Formula, Symmetry, Theory, Result
Rb2Li14Pb3O14, "Immm, #71", r2SCAN meta-GGA, "O 2p orbital occupancy per atom 5.2; oxygen 2p band centre (filled states only, valence band top at zero) -1.23 eV"
Sr2YbCu2O4Cl2, I4/mmm, r2SCAN+U, Yb 5d orbital occupancy per atom 1.1; centroid of the occupied Yb 5d PDOS (EF = 0) -4.68 eV; Yb 4f orbital occupancy per atom 13.4; centroid of the occupied Yb 4f PDOS (EF = 0) -1.53 eV; Cu 3d orbital occupancy per atom 9.4; centroid of the occupied Cu 3d PDOS (EF = 0) -3.89 eV
V3SiN, "Cmcm, #63", r2SCAN meta-GGA, V 3d orbital occupancy per atom 3.9; centroid of the occupied V 3d PDOS (EF = 0) -2.52 eV; Si 3p orbital occupancy per atom 3.0; centroid of the occupied Si 3p PDOS (EF = 0) -4.07 eV; N 2p orbital occupancy per atom 4.1; centroid of the occupied N 2p PDOS (EF = 0) -6.36 eV
RhPb2, "I4/mcm, #140", r2SCAN meta-GGA, Rh 4d orbital occupancy per atom 8.5; centroid of the occupied Rh 4d PDOS (EF = 0) -2.21 eV; Pb 6s orbital occupancy per atom 1.6; centroid of the occupied Pb 6s PDOS (EF = 0) -8.53 eV; Pb 6p orbital occupancy per atom 2.3; centroid of the occupied Pb 6p PDOS (EF = 0) -3.27 eV
ZrTi3Ge2, "I4mm, #107", r2SCAN meta-GGA, Zr 4d orbital occupancy per atom 3.2; centroid of the occupied Zr 4d PDOS (EF = 0) -1.89 eV; Ti 3d orbital occupancy per atom 2.9; centroid of the occupied Ti 3d PDOS (EF = 0) -1.47 eV; Ge 4s orbital occupancy per atom 1.4; centroid of the occupied Ge 4s PDOS (EF = 0) -8.99 eV
Sc6CoBi2, "P-62m, #189", r2SCAN meta-GGA, Sc 3d orbital occupancy per atom 1.9; centroid of the occupied Sc 3d PDOS (EF = 0) -1.48 eV; Co 3d orbital occupancy per atom 7.9; centroid of the occupied Co 3d PDOS (EF = 0) -1.91 eV; Bi 6s orbital occupancy per atom 1.7; centroid of the occupied Bi 6s PDOS (EF = 0) -11.58 eV
CaAuZn5, "Pnma, #62", r2SCAN meta-GGA, Au 5d orbital occupancy per atom 9.8; centroid of the occupied Au 5d PDOS (EF = 0) -4.87 eV; Zn 3d orbital occupancy per atom 10; centroid of the occupied Zn 3d PDOS (EF = 0) -7.71 eV
RhPtCuSn, "F-43m, #216", r2SCAN meta-GGA, Rh 4d orbital occupancy per atom 8.6; centroid of the occupied Rh 4d PDOS (EF = 0) -2.57 eV; Pt 5d orbital occupancy per atom 9.1; centroid of the occupied Pt 5d PDOS (EF = 0) -3.95 eV; Cu 3d orbital occupancy per atom 9.8; centroid of the occupied Cu 3d PDOS (EF = 0) -2.65 eV